We ran HSE06 on a GaRhZr$_4$(1 0 0) slab (I422) (slab thickness = 6.6 Å) and found that its work function φ is 3.3 eV.